DFT results

When the perfect screw dislocation in BN (F-43m) (Burgers vector 1/2⟨110⟩, line along ⟨110⟩, lowest core structure found, dipole array with cores 13 Å apart) is calculated with DFT-r2SCAN (remark: the same calculation in HSE06 missed its lab check), the highest filled level above the bulk valence band (with a bulk gap of 5.0 eV) is 1.66 eV and the lowest empty level above the bulk valence band (with a bulk gap of 5.0 eV) is 3.68 eV.
When the intrinsic stacking fault (ISF) on (111) in InAs (F$\bar{4}$3m) (2% biaxial compressive strain in the plane) is calculated with PBEsol on r2SCAN geometries (remark: not checked against measurements), the fault energy is 25.5 mJ/m².
We ran r2SCAN on r2SCAN+rVV10 geometries on a surface Ru atom (bonded to 9 Ru, and to 2 O of the adsorbate; 1.1 Å below the adsorbate-free surface's top heavy atom) beside reacted O2 (split into 2 × O (on Ru)) on Ru(0001), with a quarter layer of O in hcp hollows (2×2) (coverage 0.99 per nm²) (remark: other products may be lower) and found that its Bader charge of Ru (ground state) is 0.46 e and its Bader charge of Ru (with the core hole, counting its charge) is 0.13 e.
We ran HSE06 on r2SCAN geometries on an In atom (bonded to 4 O at 2.05 to 2.11 Å) in low-density a-InGaZnO$_{4}$ (ρ = 5.53 g/cm³) (quenched structure 3, no defects) (remark: such values missed their lab check, which had only other elements; a learned potential made the glass) and found that its quadrupole coupling C_Q of ¹¹⁵In is -148 MHz.
We ran PBEsol on rescaled r2SCAN geometries (VASP) on interstitial Ni at the (111) extrinsic stacking fault in Ge (Fd$\bar{3}$m) (q = 0) (remark: not checked against measurements) and found that its segregation energy (on the lowest site in or beside the fault, negative if bound) is -0.159 eV.
We ran DFT-r2SCAN on a-In-Ga-Zn-O (In:Ga:Zn = 4:1:1) containing an H_i defect (174-atom cell, configuration 7, Fermi energy at the conduction band edge, ½H$_{2}$ reference) (remark: a learned potential made the glass; not checked against measurements; includes a lasting rearrangement of the glass) and found that its formation energy at the most stable site (charge -1, as a hydroxyl beside two trapped electrons) is 0.40 eV.
We ran scalar-relativistic r2SCAN on an isolated pair of neutral S and Lu atoms (lowest electronic state found, spin-unrestricted) and found that its expectation value of S² (1.2 Å apart) is 1.05, its expectation value of S² (1.3 Å apart) is 0.75, its expectation value of S² (1.4 Å apart) is 0.76, its expectation value of S² (1.5 Å apart) is 0.76, its expectation value of S² (1.6 Å apart) is 0.75 and its expectation value of S² (1.8 Å apart) is 0.75.
We ran DD-r2SCAN on F on O's site next to F on O's site in α-quartz SiO2 (P3221) (in its lowest form at each charge) (remark: the pair may not be bound; not checked against measurements) and found that its relaxation volume (charge +2, Fermi level at the valence band top) is -14.0 Å³, its relaxation volume (charge +2, Fermi level at the conduction band bottom) is 27.3 Å³, its slope of the formation energy with tensile biaxial strain in the (001) plane (charge +2, Fermi level at the valence band top) is 66 meV/%, its slope of the formation energy with tensile strain under uniaxial stress along [100] (charge +2, Fermi level at the valence band top, minimum over orientations) is -14 meV/% and its slope of the formation energy with tensile strain under uniaxial stress along [100] (charge +2, Fermi level at the valence band top, maximum over orientations) is 75 meV/%.
When CCHCH2O adsorbed on Co(0001) is calculated with rev-vdW-DF2 (remark: this method missed its lab check), the formation energy (against CH4(g), H2O(g) and H2(g)) is 3.22 eV.
When an O atom (bonded to 3 Ga; 2.65 Å from the defect) at an O vacancy holding two H (charge +2; as one H on metal and a hydroxyl; the missing O was bonded to 1 In and 3 Ga; nearest metals Ga at 1.9 Å, Ga at 2.2 Å, Ga at 2.3 Å, In at 2.5 Å and Ga at 3.6 Å) in amorphous In-Ga oxide (In:Ga = 1:5) is calculated with LAK on r2SCAN geometries (remark: such values missed their lab check; a learned potential made the glass), the quadrupole coupling C_Q of ¹⁷O is 5.25 MHz.
We ran DFT-HSE06 on a nearest-neighbor V$_\text{P}$–V$_\text{Ga}$ pair in GaP (charge +2, spin 1, about Cs symmetry, nucleus: Ga with 4 P at 2.35 to 2.37 Å, 4.43 Å from the atom with the most spin, mean of 2 alike) (remark: the isotropic part lacks core polarization) and found that its principal ⁶⁹Ga hyperfine value (smallest in size) is -20.2 MHz, its principal ⁶⁹Ga hyperfine value (middle in size) is -22.0 MHz and its principal ⁶⁹Ga hyperfine value (largest in size) is -23.3 MHz.
When a Ga atom (bonded to 5 O; 3.89 Å from the defect) at an O vacancy holding one H (charge +1; as H on metal; the missing O was bonded to 2 In and 1 Ga; nearest metals In at 2.0 Å, In at 2.1 Å, Ga at 2.8 Å, In at 3.1 Å and Ga at 3.2 Å) in non-crystalline In-Ga oxide of metal composition In:Ga = 2:1 is calculated with DFT-r2SCAN (remark: such values missed their lab check; a learned potential made the glass; includes a lasting rearrangement of the glass), the quadrupole coupling C_Q of ⁷¹Ga is 12.4 MHz and the field-gradient asymmetry η is 0.59.
We ran DFT-r2SCAN on sub-stoichiometric tetragonal HfO$_{2}$ (P42/nmc) with 1.56% uncompensated vacancies on O sites (coherent with the polar phase's (111) plane at +2% biaxial strain, in its own energetically preferred orientation, Hf$_{32}$O$_{63}$ simulation cell) (remark: not checked against measurements; the tetragonal cell is distorted, and is tetragonal only on average) and found that its shortest edge of the pseudocubic cell is 5.086 Å, its middle edge of the pseudocubic cell is 5.088 Å and its longest edge of the pseudocubic cell is 5.222 Å.
When the gas-phase reaction Sc(tfac)3 → Sc(tfac)2 + tfac (tfac: trifluoroacetylacetonato) is calculated with PBE0-D3(BJ) (remark: not checked against measurements; the functionals disagree widely), the bond dissociation enthalpy at 298 K is 428.0 kJ/mol and the reaction entropy at 298 K and 1 bar is 204 J/(mol K).
When diffusion of the Sc self-interstitial along the coincidence interface of Al3Sc(111) with two sheets of graphene (coincidence lattice of 3:16 surface meshes, azimuthal rotation 30°, graphene strained by 1.8% and 1.8%) is calculated with r2SCAN+rVV10 (remark: the same calculation in r2SCAN missed its lab check; an idealized interface; the defect's lowest form includes an antisite, and might come apart), the segregation energy from the same defect in bulk Al3Sc (negative if bound) is -4.15 eV.
We ran DFT-HSE06 on an O vacancy next to 2 substitutional N on 2 neighboring O sites, near the interface of amorphous Al$_{2}$O$_{3}$ on amorphous InGaZnO$_{4}$ (within non-crystalline InGaZnO$_{4}$, 2.4 Å from interface no. 1) (remark: one site in one model; the defect moves or rebonds away from this site) and found that its net spin moment (charge state 0) is 0.00 μB.